Crystal; Symmetry; Theory; Lowest optical phonon at the zone centre (negative if imaginary) [cm⁻¹]
Zn6HgTe7; R3m; PET-OMAD-S (machine-learned potential); 17.46